Computed values

| Compound | Space group | measured | Method | Remark | Result |
|---|---|---|---|---|---|
| InGeAs | Imm2 | - | Boltzmann equation in r2SCAN+rVV10 | without scattering by electrons | κL anisotropy (max/min) at room temperature from the r²SCAN phonon BTE 1.24; lowest directional κL at room temperature (r2SCAN, phonon BTE) 14.05 W/mK; isotropically averaged lattice contribution to the thermal conductivity at room temperature (vdW-corrected r2SCAN) 15.6 W/mK |
| copper aluminum selenide (Cu3AlSe4) | No. 121 | - | Boltzmann equation in r2SCAN | without scattering by electrons; metallic, and in good metals electrons carry most of the heat; the lattice part leaves out scattering by electrons, so may be too high | κL anisotropy (max/min) at room temperature from the r²SCAN phonon BTE 1.01; lowest directional κL at room temperature (r2SCAN, phonon BTE) 10.64 W/mK; orientation-averaged phonon thermal conductivity at room temperature from r²SCAN Boltzmann transport calculations 10.68 W/mK; isotropically averaged lattice contribution to the thermal conductivity for a crystallite size of 20 nm at room temperature (DFT, r2SCAN) 2.49 W/mK |
| Sc2SeSi | No. 63 | - | Boltzmann equation in r2SCAN | without scattering by electrons; metallic, and in good metals electrons carry most of the heat; the lattice part leaves out scattering by electrons, so may be too high | κL anisotropy (max/min) at room temperature from the r²SCAN phonon BTE 3.45; lowest directional κL at room temperature (r2SCAN, phonon BTE) 5.54 W/mK; orientation-averaged phonon thermal conductivity at room temperature from r²SCAN Boltzmann transport calculations 14.28 W/mK |
| magnesium palladium telluride (MgPdTe) | No. 216 | - | Boltzmann equation in r2SCAN+rVV10 | without scattering by electrons; metallic, and in good metals electrons carry most of the heat; the lattice part leaves out scattering by electrons, so may be too high | κL anisotropy (max/min) at room temperature from the r²SCAN phonon BTE 1.00; lowest directional κL at room temperature (r2SCAN, phonon BTE) 5.41 W/mK; isotropically averaged lattice contribution to the thermal conductivity at room temperature (vdW-corrected r2SCAN) 5.41 W/mK |
| magnesium cadmium zinc oxide (Mg14CdZnO16) | No. 139 | - | Boltzmann equation in r2SCAN | - | κL anisotropy (max/min) at room temperature from the r²SCAN phonon BTE 1.00; lowest directional κL at room temperature (r2SCAN, phonon BTE) 16.03 W/mK; mean relative phonon linewidth at room temperature (BTE, r2SCAN) 1.15 %; orientation-averaged phonon thermal conductivity at room temperature from r²SCAN Boltzmann transport calculations 16.05 W/mK; isotropically averaged lattice contribution to the thermal conductivity for a crystallite size of 20 nm at room temperature (DFT, r2SCAN) 5.2 W/mK |
| Ba2Ca2OP2 | No. 139 | - | Boltzmann equation in r2SCAN+rVV10 | - | κL anisotropy (max/min) at room temperature from the r²SCAN phonon BTE 1.76; lowest directional κL at room temperature (r2SCAN, phonon BTE) 3.00 W/mK; mean relative phonon linewidth at room temperature (dispersion-corrected r2SCAN) 2.1 %; orientation-averaged phonon thermal conductivity at room temperature from r²SCAN Boltzmann transport calculations 4.53 W/mK |
| BMg2O5Ti | No. 55 | - | Boltzmann equation in r2SCAN | without scattering by spins | κL anisotropy (max/min) at room temperature from the r²SCAN phonon BTE 2.77; minimum over directions of the r2SCAN lattice thermal conductivity (LTC) at room temperature 8.46 W/mK; orientation-averaged phonon thermal conductivity at room temperature from r²SCAN Boltzmann transport calculations 13.87 W/mK |
| lithium scandium vanadium oxide (LiScVO4) | No. 74 | - | Boltzmann equation in r2SCAN | without scattering by spins | κL anisotropy (max/min) at room temperature from the r²SCAN phonon BTE 1.27; lowest directional κL at room temperature (r2SCAN, phonon BTE) 6.28 W/mK; orientation-averaged phonon thermal conductivity at room temperature from r²SCAN Boltzmann transport calculations 7.22 W/mK |
| Cu2SiTe3 | No. 9 | - | Boltzmann equation in r2SCAN+rVV10 | - | κL anisotropy (max/min) at room temperature from the r²SCAN phonon BTE 1.07; lowest directional κL at room temperature (r2SCAN, phonon BTE) 6.78 W/mK; mean relative phonon linewidth at room temperature (BTE, r2SCAN) 1.20 %; isotropically averaged lattice contribution to the thermal conductivity at room temperature (vdW-corrected r2SCAN) 7 W/mK |
| galaxite (manganese aluminate) | - | - | Boltzmann equation in r2SCAN+rVV10 | without scattering by spins | κL anisotropy (max/min) at room temperature from the r²SCAN phonon BTE 1.00; lowest directional κL at room temperature (r2SCAN, phonon BTE) 17.75 W/mK; orientation-averaged phonon thermal conductivity at room temperature from r²SCAN Boltzmann transport calculations 17.75 W/mK |
| cadmium beryllium telluride (Cd4BeTe5) | No. 82 | - | Boltzmann equation in r2SCAN+rVV10 | - | κL anisotropy (max/min) at room temperature from the r²SCAN phonon BTE 1.16; lowest directional κL at room temperature (r2SCAN, phonon BTE) 3.26 W/mK; mean relative phonon linewidth at room temperature (dispersion-corrected r2SCAN) 1.4 %; orientation-averaged phonon thermal conductivity at room temperature from r²SCAN Boltzmann transport calculations 3.62 W/mK |
| manganese orthotellurate | No. 148 | - | Boltzmann equation in r2SCAN | without scattering by spins | κL anisotropy (max/min) at room temperature from the r²SCAN phonon BTE 1.19; lowest directional κL at room temperature (r2SCAN, phonon BTE) 2.99 W/mK; orientation-averaged phonon thermal conductivity at room temperature from r²SCAN Boltzmann transport calculations 3.38 W/mK |
| BaRuTeO6 | P312 | - | Boltzmann equation in r2SCAN | without scattering by spins | κL anisotropy (max/min) at room temperature from the r²SCAN phonon BTE 1.98; lowest directional κL at room temperature (r2SCAN, phonon BTE) 3.26 W/mK; lattice thermal conductivity (κxx + κyy + κzz)/3 at room temperature in r2SCAN 5.38 W/mK |
| zinc indium aluminum sulfide (ZnInAlS4) | No. 82 | - | Boltzmann equation in r2SCAN+rVV10 | - | κL anisotropy (max/min) at room temperature from the r²SCAN phonon BTE 1.13; lowest directional κL at room temperature (r2SCAN, phonon BTE) 9.23 W/mK; mean relative phonon linewidth at room temperature (dispersion-corrected r2SCAN) 1.2 %; orientation-averaged phonon thermal conductivity at room temperature from r²SCAN Boltzmann transport calculations 9.63 W/mK |
| yttrium manganese oxide (Y2Mn2O7) | No. 227 | - | Boltzmann equation in r2SCAN | without scattering by spins | κL anisotropy (max/min) at room temperature from the r²SCAN phonon BTE 1.00; lowest directional κL at room temperature (r2SCAN, phonon BTE) 5.42 W/mK; orientation-averaged phonon thermal conductivity at room temperature from r²SCAN Boltzmann transport calculations 5.42 W/mK; isotropically averaged lattice contribution to the thermal conductivity for a crystallite size of 20 nm at room temperature (DFT, r2SCAN) 2.43 W/mK |
| copper cadmium gallium telluride (CuCd2GaTe4) | No. 121 | - | Boltzmann equation in r2SCAN+rVV10 | - | κL anisotropy (max/min) at room temperature from the r²SCAN phonon BTE 1.21; lowest directional κL at room temperature (r2SCAN, phonon BTE) 3.76 W/mK; mean relative phonon linewidth at room temperature (dispersion-corrected r2SCAN) 1.8 %; orientation-averaged phonon thermal conductivity at room temperature from r²SCAN Boltzmann transport calculations 4.28 W/mK |
| lithium vanadium fluoride (Li2VF6) | No. 136 | - | Boltzmann equation in r2SCAN | without scattering by spins | κL anisotropy (max/min) at room temperature from the r²SCAN phonon BTE 1.25; lowest directional κL at room temperature (r2SCAN, phonon BTE) 2.32 W/mK; lattice thermal conductivity (κxx + κyy + κzz)/3 at room temperature in r2SCAN 2.71 W/mK |
| Ge2O6Zr | No. 162 | - | Boltzmann equation in r2SCAN | - | κL anisotropy (max/min) at room temperature from the r²SCAN phonon BTE 1.11; lowest directional κL at room temperature (r2SCAN, phonon BTE) 15.95 W/mK; mean relative phonon linewidth at room temperature (r2SCAN) 1.2 %; orientation-averaged phonon thermal conductivity at room temperature from r²SCAN Boltzmann transport calculations 17.16 W/mK |
| PdSi64 | P-43m | - | Boltzmann equation in r2SCAN | - | κL anisotropy (max/min) at room temperature from the r²SCAN phonon BTE 1.00; lowest directional κL at room temperature (r2SCAN, phonon BTE) 7.67 W/mK; mean relative phonon linewidth at room temperature (BTE, r2SCAN) 1.84 %; lattice thermal conductivity (κxx + κyy + κzz)/3 at room temperature in r2SCAN 7.67 W/mK |
| Mn2In2O7 | Fd-3m | - | Boltzmann equation in r2SCAN | without scattering by spins | κL anisotropy (max/min) at room temperature from the r²SCAN phonon BTE 1.00; lowest directional κL at room temperature (r2SCAN, phonon BTE) 3.14 W/mK; lattice thermal conductivity (κxx + κyy + κzz)/3 at room temperature in r2SCAN 3.14 W/mK |
| Mg2ZnTe3 | Cc | - | Boltzmann equation in r2SCAN | - | κL anisotropy (max/min) at room temperature from the r²SCAN phonon BTE 1.12; minimum over directions of the r2SCAN lattice thermal conductivity (LTC) at room temperature 10.23 W/mK; mean relative phonon linewidth at room temperature (BTE, r2SCAN) 0.88 %; orientation-averaged phonon thermal conductivity at room temperature from r²SCAN Boltzmann transport calculations 10.72 W/mK |
| yttrium telluride (Y4Te7) | No. 111 | - | Boltzmann equation in r2SCAN+rVV10 | without scattering by electrons; metallic, and in good metals electrons carry most of the heat; the lattice part leaves out scattering by electrons, so may be too high | κL anisotropy (max/min) at room temperature from the r²SCAN phonon BTE 1.25; lowest directional κL at room temperature (r2SCAN, phonon BTE) 2.57 W/mK; isotropically averaged lattice contribution to the thermal conductivity at room temperature (vdW-corrected r2SCAN) 2.99 W/mK |
| indium tin antimonide (InSn2Sb) | No. 122 | - | Boltzmann equation in r2SCAN+rVV10 | without scattering by electrons; metallic, and in good metals electrons carry most of the heat; the lattice part leaves out scattering by electrons, so may be too high | κL anisotropy (max/min) at room temperature from the r²SCAN phonon BTE 1.05; lowest directional κL at room temperature (r2SCAN, phonon BTE) 8.02 W/mK; orientation-averaged phonon thermal conductivity at room temperature from r²SCAN Boltzmann transport calculations 8.29 W/mK |
| gadolinium nickel telluride (Gd7Ni2Te2) | No. 44 | - | Boltzmann equation in r2SCAN | without scattering by electrons or spins; metallic, and in good metals electrons carry most of the heat; the lattice part leaves out scattering by electrons, so may be too high | κL anisotropy (max/min) at room temperature from the r²SCAN phonon BTE 1.47; lowest directional κL at room temperature (r2SCAN, phonon BTE) 1.30 W/mK; lattice thermal conductivity (κxx + κyy + κzz)/3 at room temperature in r2SCAN 1.5 W/mK |
| silver mercury indium telluride (Ag3Hg2In3Te8) | No. 81 | - | Boltzmann equation in r2SCAN+rVV10 | - | κL anisotropy (max/min) at room temperature from the r²SCAN phonon BTE 1.24; lowest directional κL at room temperature (r2SCAN, phonon BTE) 0.60 W/mK; mean relative phonon linewidth at room temperature (BTE, r2SCAN) 5.53 %; orientation-averaged phonon thermal conductivity at room temperature from r²SCAN Boltzmann transport calculations 0.69 W/mK |
| Al6Ca4O12Te | No. 217 | - | Boltzmann equation in r2SCAN | - | κL anisotropy (max/min) at room temperature from the r²SCAN phonon BTE 1.00; lowest directional κL at room temperature (r2SCAN, phonon BTE) 2.50 W/mK; mean relative phonon linewidth at room temperature (r2SCAN) 3.1 %; orientation-averaged phonon thermal conductivity at room temperature from r²SCAN Boltzmann transport calculations 2.50 W/mK |
| yttrium gold telluride (Y2AuTe) | No. 63 | - | Boltzmann equation in r2SCAN+rVV10 | without scattering by electrons; metallic, and in good metals electrons carry most of the heat; the lattice part leaves out scattering by electrons, so may be too high | κL anisotropy (max/min) at room temperature from the r²SCAN phonon BTE 3.23; lowest directional κL at room temperature (r2SCAN, phonon BTE) 1.91 W/mK; isotropically averaged lattice contribution to the thermal conductivity at room temperature (vdW-corrected r2SCAN) 4.28 W/mK |
| hafnium titanium nitride (HfTi2N4) | No. 63 | - | Boltzmann equation in r2SCAN | without scattering by electrons; metallic, and in good metals electrons carry most of the heat; the lattice part leaves out scattering by electrons, so may be too high | κL anisotropy (max/min) at room temperature from the r²SCAN phonon BTE 2.67; lowest directional κL at room temperature (r2SCAN, phonon BTE) 5.16 W/mK; lattice thermal conductivity (κxx + κyy + κzz)/3 at room temperature in r2SCAN 8.1 W/mK |
| Hg2SnSiAs4 | I-4 | - | Boltzmann equation in r2SCAN | without scattering by electrons | κL anisotropy (max/min) at room temperature from the r²SCAN phonon BTE 1.07; lowest directional κL at room temperature (r2SCAN, phonon BTE) 0.83 W/mK; lattice thermal conductivity (κxx + κyy + κzz)/3 at room temperature in r2SCAN 0.871 W/mK |
| strontium gallium oxide (Sr3Ga2O6) | No. 139 | - | Boltzmann equation in r2SCAN | - | κL anisotropy (max/min) at room temperature from the r²SCAN phonon BTE 1.37; lowest directional κL at room temperature (r2SCAN, phonon BTE) 4.52 W/mK; mean relative phonon linewidth at room temperature (r2SCAN) 3.0 %; orientation-averaged phonon thermal conductivity at room temperature from r²SCAN Boltzmann transport calculations 5.64 W/mK |
| cubic hafnium(IV) nitride | - | - | Boltzmann equation in r2SCAN | - | κL anisotropy (max/min) at room temperature from the r²SCAN phonon BTE 1.00; lowest directional κL at room temperature (r2SCAN, phonon BTE) 6.77 W/mK; mean relative phonon linewidth at room temperature (BTE, r2SCAN) 1.37 %; lattice thermal conductivity (κxx + κyy + κzz)/3 at room temperature in r2SCAN 6.77 W/mK |
| indium gallium antimonide (InGa7Sb8) | No. 216 | Ga0.875In0.125Sb (alloy, F-43m): thermal conductivity 8 W/(m K) (polycrystal, 300 K) | Boltzmann equation in r2SCAN+rVV10 | - | κL anisotropy (max/min) at room temperature from the r²SCAN phonon BTE 1.00; lowest directional κL at room temperature (r2SCAN, phonon BTE) 21.10 W/mK; mean relative phonon linewidth at room temperature (BTE, r2SCAN) 0.54 %; isotropically averaged lattice contribution to the thermal conductivity at room temperature (vdW-corrected r2SCAN) 21.1 W/mK |